DFT results

Formula & Case & Functional & Remark & ⁶⁷Zn NQCC (C_Q) [MHz] & Asymmetry ηQ of the quadrupole coupling tensor \\
\hline
a-InGaZnO4 (cooling rate 3 K/ps) & Zn atom (bonded to 4 O at 1.97 to 2.07 Å), defect-free quenched configuration #8 & r²SCAN & such values missed their lab check; a learned potential made the glass & 24.8 & 0.30 \\